{"compound": "Sn2Rh", "space_group": "I4/mcm", "system": "(101) slab, 6.4 Å film", "method": "r2SCAN", "density of states within about 0.2 eV of the Fermi energy [states/eV per atom]": 0.459}
{"compound": "Ga2Au", "system": "thin (111)-oriented layer, about 10 Å thick, with In for the outermost Ga", "method": "PBEsol", "density of states within about 0.2 eV of the Fermi energy [states/eV per atom]": 0.435}
{"compound": "Ag4SrGe2", "space_group": "Cmmm", "system": "(100) slab, 11.0 Å film", "method": "PBEsol", "remark": "doubtful", "density of states within about 0.2 eV of the Fermi energy [states/eV per atom]": 0.375}
{"compound": "Sn2Au", "space_group": "C2/c", "system": "(001) slab, 10.7 Å film", "method": "PBEsol", "remark": "doubtful", "density of states within about 0.2 eV of the Fermi energy [states/eV per atom]": 0.512}
{"compound": "AgSr2Ge2", "space_group": "C2/m", "system": "(001) slab, 9.8 Å film", "method": "PBEsol", "density of states within about 0.2 eV of the Fermi energy [states/eV per atom]": 0.664}
{"compound": "Sc2IrCo", "space_group": "Fm-3m", "system": "(110) surface, 11.1 Å film", "method": "r2SCAN", "density of states within about 0.2 eV of the Fermi energy [states/eV per atom]": 0.556, "DOS spin polarization near E_F [%]": -15.04, "maximum site-projected spin moment [μ_B]": 1.526}
{"compound": "TaHfSe2Te2", "space_group": "P2/m", "method": "r2SCAN+rVV10+SOC", "density of states within about 0.2 eV of the Fermi energy [states/eV per atom]": 0.433}
{"compound": "AgPdPtB", "space_group": "R3m", "system": "(11-20) slab, 6.1 Å film", "method": "r2SCAN+SOC", "remark": "doubtful", "density of states within about 0.2 eV of the Fermi energy [states/eV per atom]": 0.256}
{"compound": "FeCaBa2O6", "space_group": "Fm-3m", "method": "HSE06", "density of states within about 0.2 eV of the Fermi energy [states/eV per atom]": 0.313, "DOS spin polarization near E_F [%]": -100, "maximum site-projected spin moment [μ_B]": 2.618}
{"compound": "SnAg5Au6", "system": "thin (010)-oriented layer, about 9 Å thick ({11-20} on the underlying hexagonal axes), with Cu for the outermost Ag", "method": "PBEsol", "density of states within about 0.2 eV of the Fermi energy [states/eV per atom]": 0.306}
{"compound": "ZnCaGe", "space_group": "P-62m", "method": "PBEsol", "density of states within about 0.2 eV of the Fermi energy [states/eV per atom]": 0.132, "G_H [GPa]": 42.38, "E_Hill [GPa]": 103.0, "elastic modulus C11 [GPa]": 108.5, "elastic modulus C12 [GPa]": 27.53, "elastic modulus C13 [GPa]": 39.87}
{"compound": "CoPd3Ni4", "space_group": "I4/mmm", "system": "(100) surface, 5.5 Å film", "method": "r2SCAN", "density of states within about 0.2 eV of the Fermi energy [states/eV per atom]": 1.049, "DOS spin polarization near E_F [%]": -74.40, "maximum site-projected spin moment [μ_B]": 2.191}
{"compound": "NbTaCN", "space_group": "P3m1", "system": "(11-20) slab, 8.9 Å film", "method": "rev-vdW-DF2", "density of states within about 0.2 eV of the Fermi energy [states/eV per atom]": 0.546}
{"compound": "NiCoZrHf", "space_group": "Amm2", "system": "(110) slab, 6.3 Å film", "method": "HSE06", "density of states within about 0.2 eV of the Fermi energy [states/eV per atom]": 0.601}
{"compound": "Sn2CuLi2", "system": "thin (001)-oriented layer, about 10 Å thick", "method": "SCAN+rVV10", "density of states within about 0.2 eV of the Fermi energy [states/eV per atom]": 0.489}
{"compound": "Au4Pd4Hf", "space_group": "I4/mmm", "system": "(001) slab, 7.8 Å film", "method": "BEEF-vdW", "density of states within about 0.2 eV of the Fermi energy [states/eV per atom]": 0.406}
{"compound": "Pd2MgAs", "system": "thin (001)-oriented layer, about 8 Å thick (on the ordered crystal's own axes), with In for the outermost Mg", "method": "HSE06", "density of states within about 0.2 eV of the Fermi energy [states/eV per atom]": 0.330}
{"compound": "Zn6Ag3Au2", "space_group": "C2/m", "system": "(100) slab, 18.7 Å film", "method": "r2SCAN+SOC", "density of states within about 0.2 eV of the Fermi energy [states/eV per atom]": 0.276}
{"compound": "GaInPd2", "space_group": "P4/mmm", "system": "(110) slab, 8.7 Å film", "method": "r2SCAN", "density of states within about 0.2 eV of the Fermi energy [states/eV per atom]": 0.366}
{"compound": "Zn2ZrSc", "system": "thin (010)-oriented layer, about 14 Å thick ({110} on the underlying cubic axes)", "method": "r2SCAN", "density of states within about 0.2 eV of the Fermi energy [states/eV per atom]": 0.812}
{"compound": "Cu4Ni", "system": "thin (110)-oriented layer, about 8 Å thick ({210} on the underlying cubic axes), with Ru for the outermost Cu", "method": "PBEsol", "density of states within about 0.2 eV of the Fermi energy [states/eV per atom]": 0.796, "DOS spin polarization near E_F [%]": -48.32, "maximum site-projected spin moment [μ_B]": 1.662}
{"compound": "TiHfNbC3", "space_group": "I4mm", "system": "(110) surface, 4.5 Å film", "method": "r2SCAN", "density of states within about 0.2 eV of the Fermi energy [states/eV per atom]": 0.279}
{"compound": "Ag2GeS3", "space_group": "Imm2", "method": "BEEF-vdW", "density of states within about 0.2 eV of the Fermi energy [states/eV per atom]": 0.040}
{"compound": "Ru3NbTaTi", "space_group": "P4mm", "system": "(110) slab, 6.5 Å film", "method": "r2SCAN", "remark": "doubtful", "density of states within about 0.2 eV of the Fermi energy [states/eV per atom]": 0.771}
{"compound": "U2N3", "space_group": "P-3m1", "system": "(10-11) surface, 8.3 Å film", "method": "PBEsol", "density of states within about 0.2 eV of the Fermi energy [states/eV per atom]": 1.393, "DOS spin polarization near E_F [%]": 79.14, "maximum site-projected spin moment [μ_B]": 1.205}
{"compound": "AuCaSr2", "space_group": "Pnma", "system": "(010) slab, 20.6 Å film", "method": "optB86b-vdW", "density of states within about 0.2 eV of the Fermi energy [states/eV per atom]": 0.917}
{"compound": "Sn2Ir3Ti2", "space_group": "R3m", "system": "(11-20) slab, 6.6 Å film", "method": "BEEF-vdW", "density of states within about 0.2 eV of the Fermi energy [states/eV per atom]": 0.581}
{"compound": "Ba6PN2", "space_group": "C2/m", "method": "r2SCAN+D3(BJ)", "density of states within about 0.2 eV of the Fermi energy [states/eV per atom]": 0.494}
{"compound": "LaAuAs", "space_group": "P3m1", "system": "(11-20) surface, 6.6 Å film", "method": "HSE06", "density of states within about 0.2 eV of the Fermi energy [states/eV per atom]": 0.338}
{"compound": "ZrMoN", "space_group": "P4/nmm", "system": "(101) surface, 11.8 Å film", "method": "optB88-vdW", "density of states within about 0.2 eV of the Fermi energy [states/eV per atom]": 0.616}
{"compound": "CsCl-type thorium monoantimonide", "system": "(110) slab, 16.2 Å film", "method": "HSE06", "density of states within about 0.2 eV of the Fermi energy [states/eV per atom]": 0.788}
{"compound": "AlMo", "space_group": "Fd-3m", "system": "(001) slab, 7.7 Å film", "method": "HSE06", "density of states within about 0.2 eV of the Fermi energy [states/eV per atom]": 0.651}